Simulation summary

Mg6Pt5Ag (space group P2/m, #10), (001)-oriented surface, 20.5 Å thick layer | PET-OMAD-S (machine-learned potential) | specific surface energy: 1.2 J m-2